W2Mo2S5Se3 (space group Cm, #8), +4.5% shear strain between [001] and [010]
functional: PBE+D3(BJ)
avg. NN distance r_NN: 2.422 angstrom
shortest Mo–X distance (X in the first shell): 2.389 angstrom
first-shell Mo bond distance (max.): 2.531 angstrom

MnPbO3 (space group R3m, #160), on the lattice of MnSnO3
functional: PBEsol
avg. NN distance r_NN: 1.947 angstrom
average Pb-site bond length (6 nearest neighbors): 2.612 angstrom

scandium niobate (space group Cmmm, #65), +2.4% biaxial strain in the (010) plane, other dimensions held
functional: PBE
avg. NN distance r_NN: 2.038 angstrom
shortest Nb–X distance (X in the first shell): 1.995 angstrom
first-shell Nb bond distance (max.): 2.048 angstrom

PdNb2S3Se3, freestanding sheet, +2.4% biaxial strain in its plane
functional: r2SCAN
avg. NN distance r_NN: 2.461 angstrom
geometric thickness (center to center of the outermost atoms): 3.414 angstrom
shortest Se–X distance (X in the first shell): 2.473 angstrom
first-shell Se bond distance (max.): 3.419 angstrom

Ge2Bi2Te5 (space group Cm, #8), +2% biaxial strain in the (100) plane, other dimensions held
functional: PBE
avg. NN distance r_NN: 2.875 angstrom
shortest Te–X distance (X in the first shell): 2.740 angstrom
first-shell Te bond distance (max.): 3.552 angstrom

BaLaCuBO5 (space group P4bm, #100), +1.5% shear strain between [001] and [100]
functional: r2SCAN
avg. NN distance r_NN: 1.856 angstrom
shortest O–X distance (X in the first shell): 1.382 angstrom
first-shell O bond distance (max.): 1.984 angstrom

Hf2Nb2CN3 (space group Pm, #6), +1.5% biaxial strain in the (001) plane, other dimensions held
functional: r2SCAN
avg. NN distance r_NN: 2.216 angstrom
shortest N–X distance (X in the first shell): 2.219 angstrom
first-shell N bond distance (max.): 2.478 angstrom

rhombohedral BiFeO3 (space group R3c), +3.6% biaxial strain in the (0001) plane, other dimensions held
functional: PBEsol
avg. NN distance r_NN: 2.026 angstrom
shortest Fe–X distance (X in the first shell): 1.961 angstrom
first-shell Fe bond distance (max.): 2.188 angstrom

Ta2Zr2C3Si (space group R3m, #160), on the lattice of Ta2Nb2C3Si
functional: LDA
avg. NN distance r_NN: 2.242 angstrom
average first-shell bond length around the Zr site: 2.243 angstrom

Hf2ZrS6, freestanding sheet, +2% biaxial strain in its plane
functional: PBEsol
avg. NN distance r_NN: 2.543 angstrom
geometric thickness (center to center of the outermost atoms): 2.829 angstrom
shortest Zr–X distance (X in the first shell): 2.562 angstrom
first-shell Zr bond distance (max.): 2.568 angstrom

HfZrC2 (space group R-3m, #166), -3.6% biaxial strain in the (0001) plane, other dimensions held
functional: PBEsol
avg. NN distance r_NN: 2.258 angstrom
shortest Hf–X distance (X in the first shell): 2.252 angstrom
first-shell Hf bond distance (max.): 2.252 angstrom

MoZr2VN4 (space group P4mm, #99), on the lattice of HfZr2VN4
functional: PBE
avg. NN distance r_NN: 2.135 angstrom
average Mo-site bond length (6 nearest neighbors): 2.244 angstrom

In2Ga2As3F3 (space group R3, #146), on the lattice of In2Ga2P3F3
functional: LDA
avg. NN distance r_NN: 2.257 angstrom
average As-site bond length (4 nearest neighbors): 2.552 angstrom

Ta5Al2C3 (space group R-3m, #166), on the lattice of Hf5Al2C3
functional: PBE
avg. NN distance r_NN: 2.413 angstrom
average first-shell bond length around the Ta site: 2.270 angstrom

Ag2TaSbO6 (space group R-3, #148), +1.8% shear strain between [1-100] and [0001]
functional: PBE
avg. NN distance r_NN: 2.086 angstrom
shortest Sb–X distance (X in the first shell): 2.005 angstrom
first-shell Sb bond distance (max.): 2.023 angstrom

InScO3 (space group Cm), on the lattice of InGaO3
functional: PBEsol
avg. NN distance r_NN: 1.997 angstrom
average first-shell bond length around the Sc site: 2.027 angstrom

ZrAl (space group Pm-3m, #221), on the lattice of ZrRh
functional: PBE
avg. NN distance r_NN: 2.854 angstrom
average Al-site bond length (8 nearest neighbors): 2.854 angstrom

ilmenite-type potassium metaantimonate, +6.75% shear strain between [0001] and [11-20]
functional: PBE
avg. NN distance r_NN: 2.130 angstrom
shortest Sb–X distance (X in the first shell): 2.025 angstrom
first-shell Sb bond distance (max.): 2.057 angstrom

W3TaS4Se4 (space group P-6m2, #187), on the lattice of W3VS4Se4
functional: PBE+D3(BJ)
avg. NN distance r_NN: 2.478 angstrom
average Ta-site bond length (6 nearest neighbors): 2.446 angstrom

hafnium nitride bromide, freestanding sheet, +1% biaxial strain in its plane
functional: PBEsol
avg. NN distance r_NN: 2.329 angstrom
geometric thickness (center to center of the outermost atoms): 5.798 angstrom
shortest N–X distance (X in the first shell): 2.130 angstrom
first-shell N bond distance (max.): 2.142 angstrom

L10 AgAu (space group P4/mmm, #123), +2% uniaxial strain along [100]
functional: r2SCAN
remark: doubtful
avg. NN distance r_NN: 2.888 angstrom
shortest Ag–X distance (X in the first shell): 2.888 angstrom
first-shell Ag bond distance (max.): 2.943 angstrom

magnesium oxide, freestanding sheet
functional: PBE
avg. NN distance r_NN: 1.999 angstrom
geometric thickness (center to center of the outermost atoms): 0.000 angstrom
cell parameter a: 2.827 angstrom
average Mg-site bond length (4 nearest neighbors): 1.999 angstrom

zincblende zinc selenide, +3.6% biaxial strain in the (001) plane, other dimensions held
functional: PBEsol
avg. NN distance r_NN: 2.500 angstrom
shortest Se–X distance (X in the first shell): 2.500 angstrom
first-shell Se bond distance (max.): 2.500 angstrom

VTeSe, freestanding sheet
functional: LDA
avg. NN distance r_NN: 2.511 angstrom
geometric thickness (center to center of the outermost atoms): 3.287 angstrom
cell parameter a: 3.366 angstrom
average V-site bond length (6 nearest neighbors): 2.549 angstrom

BST50 (space group P4/mmm, #123), +1.5% biaxial strain in the (100) plane, other dimensions held
functional: PBEsol
avg. NN distance r_NN: 2.139 angstrom
shortest O–X distance (X in the first shell): 1.954 angstrom
first-shell O bond distance (max.): 2.039 angstrom

HfMoTe4 (space group Pm), on the lattice of TiMoTe4
functional: PBE+D3(BJ)
avg. NN distance r_NN: 2.756 angstrom
average Hf-site bond length (8 nearest neighbors): 2.885 angstrom

B2PN, freestanding sheet, +1.6% uniaxial strain along a shortest lattice vector, other dimensions held
functional: PBE
avg. NN distance r_NN: 1.574 angstrom
geometric thickness (center to center of the outermost atoms): 0.000 angstrom
shortest N–X distance (X in the first shell): 1.460 angstrom
first-shell N bond distance (max.): 1.577 angstrom

Ba2PbSnO6 (space group Cmmm, #65), on the lattice of Ba2TiSnO6
functional: PBEsol
avg. NN distance r_NN: 2.185 angstrom
average Pb-site bond length (4 nearest neighbors): 2.052 angstrom

HfTiSe4, freestanding sheet, +2.25% biaxial strain in its plane
functional: PBE
avg. NN distance r_NN: 2.621 angstrom
geometric thickness (center to center of the outermost atoms): 3.094 angstrom
shortest Se–X distance (X in the first shell): 2.608 angstrom
first-shell Se bond distance (max.): 2.685 angstrom

Sb2FeGaO6 (space group R3, #146), -3% biaxial strain in the (0001) plane, other dimensions held
functional: PBEsol
avg. NN distance r_NN: 1.942 angstrom
shortest O–X distance (X in the first shell): 1.897 angstrom
first-shell O bond distance (max.): 2.138 angstrom

W3MoS2Te6 (space group Pm), +2% biaxial strain in the (001) plane, other dimensions held
functional: PBE+D3(BJ)
avg. NN distance r_NN: 2.599 angstrom
shortest Mo–X distance (X in the first shell): 2.418 angstrom
first-shell Mo bond distance (max.): 2.843 angstrom

ZrMo2N3 (space group C2/m), on the lattice of ZrNb2N3
functional: PBE
avg. NN distance r_NN: 2.171 angstrom
average Mo-site bond length (6 nearest neighbors): 2.238 angstrom